Simulation summary

[r²SCAN] Er₆Cu₁₆Al₇ [Fm-3m]: energy of formation = -0.42 eV per atom
[Boltzmann equation in r2SCAN] BiTiO₄ [P-1]: share of the lattice thermal conductivity that is tunnelling between modes at 300 K by the Boltzmann equation in r2SCAN = 19.37 %, ratio of the best direction's lattice thermal conductivity to the worst's at 300 K by the Boltzmann equation in r2SCAN = 1.24, lattice thermal conductivity in r2SCAN at 300 K in the worst direction = 2.66 W/(m K), mean width of the phonons, as a share of their frequency, at 300 K by the Boltzmann equation in r2SCAN = 2.82 %, mean lattice thermal conductivity at 300 K by the Boltzmann equation in r2SCAN = 2.97 W/(m K)